When Fe3Co3Cd2C2 [P4mm] is calculated with PBE, the total magnetic moment per atom is 0.5 μ_B/atom.